Calculated properties

* AsOF (P21/c, no. 14): rev-vdW-DF2 B0 16 GPa
* NiIrCu6 (P4/mmm, no. 123): PET-OMat-S (machine-learned potential) B0 172 GPa
* Ru4Ni5 (I4/mmm), on the lattice of Ru4Ir5: DFT-PBEsol B0 105 GPa
* Ta5WCo4 (P4/mmm, no. 123), lattice parameters set to Ta5WMo4 values: DFT-r2SCAN B0 138 GPa